Zr2BeCdAl2 (Cmcm) / DFT (PBE) / ρ_calc: 5.67 g/cm^3 / signed distance to the hull of all other phases (positive above): 84 meV atom⁻¹ / cohesive energy per atom: 4.24 eV/atom / total DOS at the Fermi energy: 0.76 per eV per atom